Calculated properties

RuO4 on Ru/Si-terminated CsCl-type RuSi(110) precovered with 6.2 Cl atoms per square nanometre, lateral cell area: 0.97 nm² by rev-vdW-DF2 (remark: the surface itself rearranges; the layer rearranges into a higher form than its reference, and a lower one may exist; the search may have missed a lower arrangement of the layer) -> minimum adsorbate–surface Ru–Si distance 2.26 Å, minimum Ru-Ru bond length between adsorbate and surface 2.61 Å, minimum adsorbate–surface O–Si distance 1.68 Å, minimum adsorbate–surface O–Ru distance 2.13 Å, longest intra-adsorbate Ru-O bond length 2.16 Å